Simulation summary

Formula	System	Functional	Result
second intermediate in the aqueous oxidation of the Si-Si bond of Si(OH)2-Si on an edge of a ten-atom cage cut from silicon and capped with H, as on a (100) face (a cluster model of silicon) by H2O2 with HCl	3 further explicit waters, etchant at 1 mol/L, its parts already together, multistep oxidation; at this point: adduct	B3LYP-D4/C-PCM	Si-Si distance (bond to the leaving group) 2.358 Å
the second transition state in the aqueous oxidation of the Si-Si bond of SiF3-Si(OH)3 (a cluster model of silicon) by peracetic acid	3 further explicit waters, etchant at 1 mol/L, multistep oxidation; at this point: Si-O forms, Si-Si breaks, O-O breaks and H transfer	B3LYP-D4/C-PCM	Si-Si distance (bond to the leaving group) 2.453 Å; magnitude of the imaginary frequency 434 cm-1
the intermediate in the aqueous oxidation of the Si-Si bond of Si(OH)-Si at a corner of a ten-atom cage cut from silicon and capped with H, as on a (111) face (a cluster model of silicon) by H2O2 with HCl	3 further explicit waters, etchant at 1 mol/L, its parts already together, multistep oxidation; at this point: adduct	B3LYP-D4/C-PCM	Si-Si distance (bond to the leaving group) 2.353 Å
the first intermediate in the aqueous cleavage of the Si-Si bond of SiH3-SiH3 (a cluster model of silicon) by NH3	3 further explicit waters, etchant at 1 mol/L, direct path with no adduct; at this point: with the bond broken and a new group on the center	B3LYP-D4/C-PCM	Si-Si distance (bond to the leaving group) 4.016 Å; Si-N distance (new bond) 1.825 Å; angle between the new bond and the bond to the leaving group 93 degrees
fourth transition state in the aqueous oxidation of the Si-Si bond of SiF3-SiF3 (a cluster model of silicon) by H2O2	3 further explicit waters, etchant at 1 mol/L, multistep oxidation; at this point: Si-O forms and H transfer	B3LYP-D4/C-PCM	Si-Si distance (bond to the leaving group) 2.342 Å; magnitude of the imaginary frequency 342 cm-1; Si-O distance (forming bond) 2.520 Å; angle between the forming bond and the bond to the leaving group 71 degrees
third transition state in the aqueous cleavage of the Si-Si bond of SiF2-Si on an edge of a ten-atom cage cut from silicon and capped with H, as on a (100) face (a cluster model of silicon) by F⁻ with NH4⁺	3 further explicit waters, etchant at 1 mol/L, its parts already together, associative path; at this point: Si-O forms	B3LYP-D4/C-PCM	Si-Si distance (bond to the leaving group) 5.125 Å; magnitude of the imaginary frequency 124 cm-1; Si-O distance (forming bond) 2.244 Å; angle between the forming bond and the bond to the leaving group 29 degrees